{"formula": "clean (-111)-oriented monoclinic HfO2 surface", "case": "surface Hf atom (bonded to 6 O, and to N of the adsorbate; 1.3 Å below the adsorbate-free surface's top heavy atom) beside intact adsorbed pyridine, surface coverage 0.76 nm⁻²", "xc": "r²SCAN on r²SCAN+rVV10 geometries", "Q_Bader of Hf (ground state) [e]": 2.63, "Bader charge on Hf in the core-hole state, including the charge of the hole [e]": 2.77}
{"formula": "Sc-doped wurtzite GaN with Sc on 33.3% of cation sites", "case": "(0001) film, in-plane biaxial strain +2%, a single quasi-random Ga32Sc16N48 configuration", "xc": "r²SCAN+rVV10", "volume per cation [Å^3]": 24.87, "axial ratio c/a": 1.508, "mean dimensionless internal parameter, u": 0.3967, "average in-plane stress (positive = tensile, negative = compressive) [GPa]": 5.5}
{"formula": "gas-phase reaction HfCpCl3 + B(OH)(OSiH3)2 → Hf(OB(OSiH3)2)Cl3 + CpH", "case": "second reactant: a molecular model of boron's hydroxyl; surface modeled: silica", "xc": "r²SCAN-D4//ωB97X-D3(BJ)", "remark": "not checked against measurements", "ΔHr(T = 298 K) [kJ/mol]": 21.3}
{"formula": "hexagonal Lu5Pb3", "sg": "P63/mcm, no. 193", "case": "relaxed using the r2SCAN functional", "xc": "HSE06 + Boltzmann transport with a constant mean free path", "remark": "the same calculation in r2SCAN missed its lab check", "weak-field ordinary Hall coefficient at 295 K with the magnetic field along the a axis [×10⁻¹⁰ m³/C]": -8.65, "low-field ordinary RH (295 K, H ∥ c) [×10⁻¹⁰ m³/C]": -2.75, "orientationally averaged weak-field ordinary Hall coefficient at 295 K [×10⁻¹⁰ m³/C]": -6.69}
{"formula": "wurtzite GaN with Ca on 25% of the cation sites and Zr on 25% of the cation sites", "case": "stress-free, one quasi-random Ga24Ca12Zr12N48 cell", "xc": "DFT-HSE06", "remark": "not checked against measurements", "static dielectric constant in the c-plane, strain-clamped": 11.42, "εzz (static, z ∥ c) at constant strain": 14.43}
{"formula": "O-covered (10.7 atoms/nm²), Al/Ni-terminated NiAl(110) surface with one I adatom added", "case": "supercell area of 0.94 nm²", "xc": "r²SCAN+rVV10//rev-vdW-DF2", "remark": "the same calculation in rev-vdW-DF2 missed its lab check on clean surfaces; the surface itself rearranges", "adsorption energy E_ads (negative = bound) [eV]": -2.76, "coverage-induced change in adsorption energy from the clean surface (positive if weaker) [eV]": 0.14}
{"formula": "Si-terminated MnP-type RhSi(011) with Mo substituted for one Rh atom 3.3 Å below the surface", "case": "axis convention b < a < c", "xc": "BEEF-vdW on rescaled rev-vdW-DF2 geometries", "remark": "the same calculation in rev-vdW-DF2 missed its lab check on pure metals", "ΔE_sub (Mo from Mo(s), Rh to Rh(s)) [eV]": 1.85}
{"formula": "bare (0001) face of ruthenium", "case": "tetrakis(tert-butoxo)hafnium adsorbed on a full inhibitor layer of acetic acid (bound by AcOH → C2H3O2* + ½ H2; 7.6 per nm²), less one molecule per cell,, surface cell area 1.57 nm², p = 10 Pa", "xc": "transition-state theory on rev-vdW-DF2//r²SCAN+rVV10", "remark": "not checked against measurements; with estimated vibrations", "log10 θ_mol,eq (fractional, non-reactive) at 250 °C": -12.0}
{"formula": "the second intermediate in the aqueous cleavage of the Si-Ge bond of SiH2(GeH3)-GeH3 (a cluster model of SiGe) by NH2O⁻", "case": "3 further explicit waters, etchant at 1 mol/L, associative path; at this point: with the bond broken and a new group on the center", "xc": "B3LYP-D4/C-PCM", "Si-Ge bond distance (bond to the leaving group) [Å]": 3.338, "interatomic distance between Si and O in the new bond [Å]": 1.709, "angle θ between the newly formed bond and the bond to the leaving group (LG) [°]": 163}
{"formula": "entrance-channel complex of the gas-phase NiCl2 + Si2H6 → Ni(SiH3)2Cl2 oxidative addition", "case": "S = 1", "xc": "ωB97M-V//ωB97X-D3(BJ)", "remark": "not checked against measurements", "ΔH_298 with respect to the isolated reactants [kJ/mol]": -35.9}
{"formula": "clean TiN(100) surface", "case": "RuO4 adsorbed on a full inhibitor layer of butylphosphonic acid (bound by BuPO3H2 → PC4H10O3* + ½ H2; 5.6 per nm²), surface cell area 1.78 nm²", "xc": "transition-state theory on rev-vdW-DF2//r²SCAN+rVV10", "remark": "not checked against measurements; its electronic state is in doubt; the adsorbed precursor is ionized, so this holds only at about one per cell; with estimated vibrations", "Arrhenius activation energy Ea,des for desorption of the intact molecule, T = 250 °C [eV]": 0.55, "log10 of the molecular desorption rate constant in s⁻¹ at 150 °C": 8.8, "log10 of the molecular desorption rate constant in s⁻¹ at 250 °C": 10.1, "log10 of the molecular desorption rate constant in s⁻¹ at 350 °C": 11.0}
{"formula": "near-interfacial H_i defect in an a-Al2O3/a-InGaZn4O7 stack", "case": "z = 4.4 Å into a-InGaZn4O7 (z = 0 at interface 2), nearest bonded atoms 1 O at q = +1, 1 In and 1 Zn at q = -1", "xc": "DFT-HSE06", "remark": "one site in one model; one charge is only metastable; the glass itself may hold the carrier; its depth differs with its charge; this method missed its lab check", "ε(+1/-1) − E_VBM, a-InGaZn4O7 [eV]": 3.11, "(+1/-1) charge transition level below the CBM of amorphous InGaZn4O7 [eV]": -0.64, "ε(+1/-1) − E_VBM, a-Al2O3 [eV]": 3.34, "(+1/-1) charge transition level below the CBM of amorphous Al2O3 [eV]": 2.10}
{"formula": "body-centered cubic niobium", "case": "substitutional Mg impurity (Mg_{Nb})", "xc": "RPBE", "remark": "the same calculation in PBEsol missed its lab check", "relaxation volume [Å^3]": 2.2, "dE_f/dε for biaxial strain in the (110) plane, tension positive [meV/%]": -11, "∂E_form/∂ε for [100] uniaxial loading with free lateral relaxation, tensile strain positive [meV/%]": -7}
{"formula": "low-cristobalite SiO2 (101) facet terminated by single silanols at 4.9/nm²", "case": "O atom (in C8H11O2Si; bonded to C and Si; accepting an H bond from O; one of 2 alike) of the adsorbed product of the step O-H* + SiPh(OMe)3 → O-SiPh(OMe)2* + MeOH, surface coverage 0.61 nm⁻²", "xc": "r²SCAN ΔSCF on r²SCAN+rVV10 geometries", "remark": "not checked against measurements; the product may have lower forms", "core-level O 1s binding-energy shift (relative to O bonded to C and Si in gaseous SiPh(OMe)3) [eV]": 0.46, "initial-state part of the O 1s shift (relative to O bonded to C and Si in gaseous SiPh(OMe)3) [eV]": 1.25, "final-state (screening) part of the O 1s shift (relative to O bonded to C and Si in gaseous SiPh(OMe)3) [eV]": -0.79}
{"formula": "amorphous Si3N4 with 4.3 NH2 and 4.3 NH per nm² versus amorphous SiO2 with 4.1 OH per nm²", "case": "initial uptake of MoCl5 after the inhibitor acetic acid (100 Pa; a full layer wherever it stays), precursor at 10 Pa", "xc": "transition-state theory on r²SCAN+rVV10 (no better than guessing on published processes)", "remark": "this method missed its lab check on sticking probabilities; first steps on ideal surfaces, not a film's selectivity; one patch of a glass that a learned potential made; the limits are for a further step that takes 1 s or no time; the slab has a lower form; this approach missed its lab check on selectivity; uptake on Si3N4 is rough", "lower limit of log10 of the uptake rate on Si3N4 over that on SiO2 at 250 °C": 8.9, "upper estimate of the log10 relative uptake rate, Si3N4 versus SiO2, at 250 °C": 15.5}
{"formula": "reaction Ru(C6H6)(chd)(g) + 6 AlH3(N(CH3)3)(g) → RuAl6(s) + 2 C6H6(g) + 6 N(CH3)3(g) + 10 H2(g)", "case": "chd: 1,3-cyclohexadiene", "xc": "optB88-vdW//rev-vdW-DF2", "remark": "this method missed its lab check, putting depositions too far uphill", "ZPE-uncorrected reaction energy (electronic energies only) [eV]": -2.16, "Gibbs reaction energy at 200 °C, all gases at 1 bar each [eV]": -9.09, "Gibbs reaction energy at 300 °C, all gases at 1 bar each [eV]": -10.40, "Gibbs reaction energy at 400 °C, all gases at 1 bar each [eV]": -11.73}
{"formula": "bixbyite indium oxide", "case": "N-on-O substitution next to F in an interstitial position (N_{O}–F_{i}), charge -1, spin 1/2, about C1 symmetry, nucleus: N with 3 In at 2.13 to 2.19 Å, part of the defect and with the most spin", "xc": "DFT-HSE06", "remark": "a lower, rearranged state exists", "principal component of A(¹⁴N) with the smallest absolute value [MHz]": -13.4, "¹⁴N HFC principal value Aii (second largest in magnitude) [MHz]": -13.7, "A(¹⁴N) principal value (largest in magnitude) [MHz]": 97.2, "part of the ¹⁴N hyperfine constant a_iso due to core-electron spin polarization [MHz]": -38.4}
{"formula": "TiO2:In,Ta (α-PbO2 type, 2 In_Ti + 2 Ta_Ti per 8 f.u.)", "case": "most stable of the configurations tested, unstressed", "xc": "DFT-PBEsol", "remark": "the same calculation in r2SCAN+rVV10 missed its lab check; these methods wrongly put other TiO2 phases below rutile; the α-PbO2-type cell's phonons weren't tested", "energy difference ΔE relative to the rutile structure [meV per formula unit]": -88.7}
{"formula": "tetragonal Mg2TiIr5B2", "sg": "P4/mbm, no. 127", "case": "relaxed using the r2SCAN functional", "xc": "LAK + Boltzmann transport with a constant mean free path", "remark": "the same calculation in r2SCAN missed its lab check; the mean Hall coefficient's sign depends on the scattering that is assumed; so anisotropic that a polycrystal's value can lie far from the mean", "weak-field ordinary Hall coefficient at 295 K with the magnetic field along the a axis [×10⁻¹⁰ m³/C]": 6.18, "low-field ordinary RH (295 K, H ∥ c) [×10⁻¹⁰ m³/C]": -6.50, "orientationally averaged weak-field ordinary Hall coefficient at 295 K [×10⁻¹⁰ m³/C]": 1.95}
{"formula": "wurtzite AlN", "sg": "P63mc", "case": "Mg on Al's site, in its lowest form at each charge", "xc": "DFT-HSE06", "remark": "not checked against measurements", "defect level E(0/-1) − Ev, hydrostatic strain with ΔV/V₀ = -1.5% [eV]": 0.669, "defect level E(0/-1) − Ev, hydrostatic strain with ΔV/V₀ = +1.5% [eV]": 0.684, "Fermi level above EV at which the stable charge state changes between 0 and -1, with -2% biaxial strain in the (001) plane [eV]": 0.732, "Fermi level above EV at which the stable charge state changes between 0 and -1, with +2% biaxial strain in the (001) plane [eV]": 0.600, "(0/-1) charge transition level above the VBM at -1% strain under uniaxial stress along [100] [eV]": 0.692, "(0/-1) charge transition level above the VBM at +1% strain under uniaxial stress along [100] [eV]": 0.662}
{"formula": "hexagonal YPtAs", "sg": "P63/mmc, no. 194", "case": "relaxed using the r2SCAN functional", "xc": "r²SCAN + spin-orbit coupling + Boltzmann transport with a constant mean free path", "remark": "not checked against measurements", "orbital MR (B ⊥ I, Bλ = 100 T nm, three-axis average) [%]": 0.73, "orbital MR (B ⊥ I, Bλ = 1000 T nm, three-axis average) [%]": 23, "orbital Δρ/ρ (B ∥ I, three-axis average, Bℓ = 100 T nm) [%]": 0.22, "orbital Δρ/ρ (B ∥ I, three-axis average, Bℓ = 1000 T nm) [%]": 5.8}
{"formula": "a-In-Zn-O (cation ratio In:Zn = 1:5)", "case": "Zn atom (neighbours O at 1.93, 1.93, 2.03 and 2.04 Å; nearest metal Zn at 2.82 Å; 4.08 Å from the defect) at an O vacancy holding two H (charge +1; as two H on metals; the missing O was bonded to 4 Zn; nearest metals Zn at 1.8 Å, Zn at 1.9 Å, Zn at 2.3 Å, Zn at 2.4 Å and Zn at 3.1 Å)", "xc": "LAK on r²SCAN geometries", "remark": "a learned potential made the glass; the structure isn't a minimum in HSE06; the isotropic part lacks core polarization; this form is never the stable one in HSE06", "Fermi contact term a_iso for ⁶⁷Zn [MHz]": -6.8, "principal ⁶⁷Zn hyperfine coupling constant of smallest magnitude [MHz]": -2.2, "⁶⁷Zn hyperfine coupling Ayy (intermediate-magnitude principal value) [MHz]": -8.6, "largest-magnitude principal value of the ⁶⁷Zn hyperfine tensor [MHz]": -9.5}
{"formula": "a-Al2O3 with an areal fluorine density of 7.2×10¹⁴ cm⁻²", "case": "reaction Al(py)2* + 3 F* → Al vacancy + AlF3(py)2(g) (py = pyridine) at a top Al atom (originally bonded to 2 O and 2 F), 1.11 nm² supercell", "xc": "rev-vdW-DF2//r²SCAN+rVV10", "remark": "not checked against measurements; a state may be metastable; crowded by its periodic images; one patch of a glass that a learned potential made; the surface is metastable, as it has a lower form", "energy to desorb the etch product [eV]": 2.65}
{"formula": "single Li atom on free-standing monolayer 1H-MoTe2 with a single Mo vacancy", "case": "relaxed adsorption geometry", "xc": "r²SCAN+rVV10", "remark": "this method missed its lab check", "d⊥ from the sheet mid-plane [Å]": 3.34}
{"formula": "loss of one H atom from adsorbed Ir(CH2CHCH2) to the Ir(211) surface, leaving Ir(CH2CCH2)* and H*", "xc": "r²SCAN+rVV10//rev-vdW-DF2", "remark": "this method puts whole depositions too far uphill", "surface reaction energy ΔE, each adsorbate in its own cell [eV]": -0.26}
{"formula": "ion-pair production in the gas phase (e + BBr2 → BBr⁺ + Br⁻ + e)", "xc": "PBE0-D3(BJ)//ωB97X-D3(BJ)", "remark": "not checked against measurements", "thermochemical threshold at 0 K [eV]": 9.29}
{"formula": "Cl_Si substitutional defect at the coincidence-site-lattice interface of Si-terminated CoSi2(111) and Ti(0001)", "case": "Γ = 1/0.86 atoms/nm², 7:12 interface supercell, twisted by 10.9°, Ti lattice strained -2.2% and -2.2%", "xc": "DFT-r2SCAN", "remark": "not checked against measurements; an idealized interface, with no sites tried inside the Ti; the partner has distorted; the host has moments that may be an artifact; the interface was relaxed in a higher electronic state; the solute relaxes over 1 Å off that site", "impurity segregation energy at the most favourable site with respect to a substitutional lattice site in bulk CoSi2 (negative = exothermic) [eV]": -2.30}
{"formula": "third activated complex of the reaction in which HF splits the silicon–oxygen bond of Si(OH)F2-OSi(OH)3 (a cluster mimicking SiO2) in aqueous solution", "case": "3 further explicit waters, etchant at 1 mol/L, associative path; at this point: Si-O breaks", "xc": "ωB97M-V/SMD//B3LYP-D4", "bond order (Wiberg) of the Si–O linkage to the departing fragment": 0.24, "IAO charge on the central Si atom [e]": 2.06, "IAO charge on the leaving O [e]": -0.87}
{"formula": "isolated neutral Ir–Hg diatomic system", "case": "lowest state found, referenced to the free atoms", "xc": "scalar-relativistic Hartree-Fock", "remark": "not checked against measurements", "potential energy of interaction with the atoms 1 Å apart [eV]": 352.2, "potential energy of interaction with the atoms 1.1 Å apart [eV]": 224.9}
{"formula": "wz-AlN:Zn,Si with 4.17% Zn and 4.17% Si as percentages of all cation sites", "case": "zero stress, one Al44Zn2Si2N48 SQS supercell, coherent switching path through the planar layered-hexagonal structure", "xc": "DFT-PBEsol", "remark": "the same calculation in r2SCAN+rVV10 missed its lab check; real films switch at far lower fields", "intrinsic coercive field for forward switching, from the steepest slope of the energy path [MV/cm]": 29.5, "intrinsic coercive field for backward switching, from the steepest slope of the energy path [MV/cm]": 29.8}
{"formula": "adsorbate-free W (110) facet", "case": "surface W atom (bonded to 10 W, and to Br and Hf of the adsorbate; level with the adsorbate-free surface's top heavy atom; one of 4 alike) beside reacted HfBr4 (split into Br2Hf (on W) and 2 × Br (on W)), surface coverage 0.88 nm⁻²", "xc": "r²SCAN+rVV10", "remark": "other products may be lower", "lower end of the W–W bond-length range [Å]": 2.69, "longest W-W bond distance [Å]": 3.23, "length of the W-Br bond to the adsorbed species [Å]": 2.74, "length of the W-Hf bond to the adsorbed species [Å]": 2.75}
{"formula": "amorphous multicomponent oxide with In, Ga and Zn cations in a mole ratio of 2:2:1", "case": "O atom (bonded to 3 In and 1 Zn at 2.01 to 2.26 Å), non-defective cell, melt-quench realization 1", "xc": "r²SCAN with semicore states", "remark": "such values missed their lab check; a learned potential made the glass", "¹⁷O quadrupole coupling constant (C_Q) [MHz]": -1.42}